Calculated properties

Task: estimate the r²SCAN+rVV10 with HSE06 band edges result for ThP(100) [Fm3̄m] on BaHBr(001) [P4/nmm] (remark: this method failed a lab check: a barrier's change between two metals on one substrate).
Answer: Φ_Bn 0.62 eV and Φ_Bp 3.46 eV

Q: What does r²SCAN+rVV10 with HSE06 band edges give for the Os(0001)–Zr-terminated SrZrO₃(010) (orthorhombic perovskite type) interface?
A: The Φ_Bn is 2.13 eV.

Task: estimate the r²SCAN with hybrid band edges result for Zr₀.₇Al₀.₃O₁.₃₅N₀.₃₄ on GaN (remark: a learned potential made the glass; this method failed a lab check: barrier for electrons).
Answer: conduction band discontinuity (Zr₀.₇Al₀.₃O₁.₃₅N₀.₃₄ relative to GaN) 1.113 eV

Q: What does r²SCAN+rVV10 with HSE06 band edges give for Pm-3m MgAg(100) on R-3m ScAlCO(01-12) (remark: this method failed a lab check: a barrier's change between two metals on one substrate)?
A: The Φ_Bn is 0.23 eV and the Φ_Bp is 0.94 eV.

Q: What does r²SCAN+rVV10 with HSE06 band edges give for Mo₂C(010) [Pbcn] on AlInN₂(010) [Pmc2₁] [wurtzite (10-10)] (remark: this method failed a lab check: a barrier's change between two metals on one substrate)?
A: The Φ_Bn is 0.22 eV and the Φ_Bp is 2.29 eV.

Q: What does r²SCAN with HSE06 band edges give for Rh on 6H-SiC(0001) (remark: this method failed its lab check)?
A: The Φ_Bn is 1.63 eV and the Φ_Bp is 1.28 eV.

Task: estimate the r²SCAN+rVV10 with HSE06 band edges result for Ru₂Si(001) [Pnma] on Si₃N₄(101̄0) [P6₃/m] (remark: this method failed a lab check: a barrier's change between two metals on one substrate).
Answer: Φ_Bn 3.82 eV and Φ_Bp 1.97 eV

Task: estimate the r²SCAN+rVV10 with HSE06 band edges result for YAg(110) [Pm3̄m] on TiO₂(101) [I4₁/amd] (remark: this method failed a lab check: a barrier's change between two metals on one substrate).
Answer: Φ_Bn 0.07 eV and Φ_Bp 3.52 eV

Task: estimate the r²SCAN+rVV10 with HSE06 band edges result for Au(111) [Fm3̄m] on B(101̄1) [R3̄m] (remark: this method failed a lab check: a barrier's change between two metals on one substrate).
Answer: Φ_Bn 1.69 eV and Φ_Bp 0.37 eV

Q: What does r²SCAN with HSE06 band edges give for RuB2 on AlGaAs2(001) (remark: this method failed its lab check)?
A: The Φ_Bn is 0.95 eV and the Φ_Bp is 0.79 eV.

Q: What does r²SCAN+rVV10 with HSE06 band edges give for Ba₃SnO(111) [Pm3̄m] on MoTe₂(0001) [P6₃/mmc] (remark: this method failed a lab check: a barrier's change between two metals on one substrate)?
A: The Φ_Bn is 0.25 eV and the Φ_Bp is 0.96 eV.

Q: What does r²SCAN with hybrid band edges give for Ta₀.₉La₀.₁O₂.₄ on 4H-SiC (remark: a learned potential made the glass; this method failed a lab check: barrier for electrons)?
A: The conduction band discontinuity (Ta₀.₉La₀.₁O₂.₄ relative to 4H-SiC) is 0.404 eV.

Q: What does r²SCAN+rVV10 with HSE06 band edges give for Ir₃Si₄(100) [Pnma] on GeS(100) [Pnma] (remark: this method failed a lab check: a barrier's change between two metals on one substrate)?
A: The Φ_Bn is 0.93 eV and the Φ_Bp is 0.76 eV.

Task: estimate the r²SCAN+rVV10 with HSE06 band edges result for the Au(001)–In₂O₃(112̄0) (corundum structure) interface.
Answer: Φ_Bn -0.09 eV

Task: estimate the HSE result for Bi substituting for Ge at the NiGe(001)/Ge(001) interface (1.03×10¹⁴ atoms/cm²) (remark: the Fermi level reaches a band edge; an idealized interface; the same calculation in r2SCAN failed its lab check).
Answer: electron SBH 0.69 eV and p-type Schottky barrier height 0.05 eV

Q: What does r²SCAN+rVV10 with HSE06 band edges give for the Cr(110)–ZrO₂(001) (baddeleyite structure) interface?
A: The Φ_Bn is 1.12 eV.

Task: estimate the r²SCAN+rVV10 with HSE06 band edges result for FePt(001) [P4/mmm] on AlGaAs₂(112) [P4̄m2] [zincblende (110)] (remark: this method failed a lab check: a barrier's change between two metals on one substrate).
Answer: Φ_Bn 0.85 eV and Φ_Bp 0.90 eV

Task: estimate the r²SCAN+rVV10 with HSE06 band edges result for C2/m CoGe(001) on Fm-3m CaF2(111) (remark: this method failed a lab check: a barrier's change between two metals on one substrate).
Answer: Φ_Bn 3.29 eV and Φ_Bp 6.21 eV

Task: estimate the r²SCAN+rVV10 with HSE06 band edges result for Hf₃Te₂(001) [I4/mmm] on Sr₃SiO(010) [Pnma] (remark: this method failed a lab check: a barrier's change between two metals on one substrate).
Answer: Φ_Bn 0.75 eV and Φ_Bp -0.07 eV

Q: What does r²SCAN give for Sb substituting for N at the Pt(311)/GaN(101̄0) interface (2.02×10¹⁴ atoms/cm²) (remark: a nearly equal site gives another shift; a lone dopant may differ; an idealized interface; this method failed its lab check on Si and Ge)?
A: The electron SBH is 0.54 eV and the p-type Schottky barrier height is 1.82 eV.

Task: estimate the r²SCAN+rVV10 with HSE06 band edges result for Ti(0001) [P6₃/mmc] on Si₂N₂O(110) [Cmc2₁] (remark: this method failed a lab check: a barrier's change between two metals on one substrate).
Answer: Φ_Bn 2.99 eV and Φ_Bp 3.66 eV

Task: estimate the r²SCAN+rVV10 with HSE06 band edges result for the Pt₃Sn(111)–C(110) (diamond structure) interface.
Answer: Φ_Bn 4.00 eV

Q: What does r²SCAN+rVV10 with HSE06 band edges give for PtTe₂(0001) [P3̄m1] on BaSe₃(101) [P4̄2₁m] (remark: this method failed a lab check: a barrier's change between two metals on one substrate)?
A: The Φ_Bn is 0.86 eV and the Φ_Bp is 1.00 eV.

Task: estimate the r²SCAN+rVV10 with HSE06 band edges result for NbRu(111) [P4/mmm] on Pr₂O₂S(011̄1) [P3̄m1] (remark: this method failed a lab check: a barrier's change between two metals on one substrate; 4f levels left out).
Answer: Φ_Bn 1.02 eV and Φ_Bp 2.85 eV

Task: estimate the r²SCAN+rVV10 with HSE06 band edges result for NbN(100) [Fm3̄m] on Si₃Ge(112) [P4̄m2] [diamond structure (110)] (remark: this method failed a lab check: a barrier's change between two metals on one substrate).
Answer: Φ_Bn 0.82 eV and Φ_Bp 0.00 eV

Task: estimate the r²SCAN+rVV10 with HSE06 band edges result for CoPt(101) [P4/mmm] on Mg₂Sn(111) [Fm3̄m] (remark: this method failed a lab check: a barrier's change between two metals on one substrate).
Answer: Φ_Bn 0.04 eV and Φ_Bp 0.00 eV

Q: What does r²SCAN with HSE06 band edges give for a film of Y₃Au₂ on GaSb(001) (remark: this method failed its lab check)?
A: The Φ_Bn is 0.30 eV and the Φ_Bp is 0.24 eV.

Task: estimate the r²SCAN with hybrid band edges result for LaN₀.₂₇O₁.₀₉ on GaN (remark: a learned potential made the glass; this method failed a lab check: barrier for electrons).
Answer: conduction band discontinuity (LaN0.27O1.09 relative to GaN) 0.78 eV

Q: What does r²SCAN with HSE06 band edges give for a film of Mo₃Si on Si(110), with Se segregated at the interface (remark: this method failed its lab check)?
A: The Φ_Bn is 0.37 eV and the Φ_Bp is 0.74 eV.

Task: estimate the r²SCAN+rVV10 with HSE06 band edges result for PtSb(101̄1) [P6₃/mmc] on TiO₂(100) [P4₂/mnm] (remark: this method failed a lab check: a barrier's change between two metals on one substrate).
Answer: Φ_Bn 0.48 eV and Φ_Bp 2.90 eV

Q: What does r²SCAN with HSE06 band edges give for TiPt8 on β-Ga2O3(100) (remark: this method failed its lab check)?
A: The Φ_Bn is 0.42 eV and the Φ_Bp is 3.77 eV.

Task: estimate the r²SCAN+rVV10 with HSE06 band edges result for ZrGe(010) [Pnma] on GeTe(110) [Fm3̄m] (remark: this method failed a lab check: a barrier's change between two metals on one substrate).
Answer: Φ_Bn 0.33 eV and Φ_Bp -0.05 eV